Crystal & Symmetry & Method & Formation energy [eV atom⁻¹] \\
\hline
monoclinic Ca3AgAl3 & C2/m & r2SCAN & -0.27 \\
BaNd2PtO5 & P4/mbm & r2SCAN & -2.87 \\
orthorhombic Nb2WSi6 & C222 & r2SCAN & -0.44 \\
RhPtZn & Pm & r2SCAN & -0.36 \\
orthorhombic Sc3Ag4Ge2Si2 & Immm & r2SCAN & -0.41 \\
ScGe3 & Pm-3m & r2SCAN & -0.22 \\
cubic HfPdZn2 & F-43m & r2SCAN & -0.43 \\
monoclinic FrCuHfSe3 & P21/m & r2SCAN+rVV10 & -1.28 \\
triclinic C4H2ClF6N3O & P-1 & r2SCAN+rVV10 & -0.86 \\
monoclinic AgC4O2Br2 & P21/c & r2SCAN+rVV10 & -0.23 \\
triclinic K3Ag2CoF9 & P-1 & r2SCAN+U & -2.26 \\
trigonal CsTlFe2I8 & P-3 & r2SCAN+U+rVV10 & -0.60 \\
triclinic Li4CrRhO6 & P1 & r2SCAN+U & -1.94 \\
Cu3NiS4 & I-42m & r2SCAN & -0.33 \\
SrAs3 & C2/m & r2SCAN+rVV10 & -0.73 \\
Sr3Zn3Si & C2/m & r2SCAN & -0.29 \\
CsNiScF6 & Imma & r2SCAN+U & -3.39 \\
triclinic MnSnGe2Br8 & P-1 & r2SCAN+U+rVV10 & -0.76 \\
monoclinic LiLa2Te4 & P21/m & r2SCAN+rVV10 & -1.57 \\
BaCu4O4 & P4/nbm & r2SCAN & -1.11 \\
orthorhombic Li2S·5H2O & Cmcm & r2SCAN+rVV10 & -1.16 \\
cubic Zr6Ni16Al7 & Fm-3m & r2SCAN & -0.62 \\
SrAu6Ge2 & C2/m & r2SCAN & -0.24 \\
MgIrPtZn & F-43m & r2SCAN & -0.52 \\